compound	symmetry	theory	remark	ω_max(Γ) [cm⁻¹]
Zr6Pb2O	P-3m1, no. 164	PET-MAD-S 1.6 (machine-learned potential)	without LO-TO splitting	411
Nb5Au3	P4/mmm	hybrid DFT (HSE06)	without LO-TO splitting	250